r²SCAN predicts that H_i near the HfO2/GaAs(110) interface (6.2 Å into the GaAs from interface 2, the lower (110) face of GaAs against HfO2, bonded to 1 As + 1 Ga at charge +1, bonded to 1 Ga at charge -1) (remark: one site in one model; its depth differs with its charge; the same calculation in HSE06 missed its lab check) has an effective correlation energy U (charge 0) of -0.78 eV.

ωB97X-D3(BJ) predicts that the addition channel of the gas-phase WOF4 + HF reaction leading to W(OH)F5 has a H-F distance (broken bond, in the product) of 3.36 Å, a H-F Mayer bond order (broken bond, in the product) of 0.00, a W-F distance (new bond in the product) of 1.85 Å, a W-F Mayer bond order (new bond in the product) of 1.06, a H-O distance (new bond in the product) of 0.96 Å and a H-O Mayer bond order (new bond in the product) of 0.93.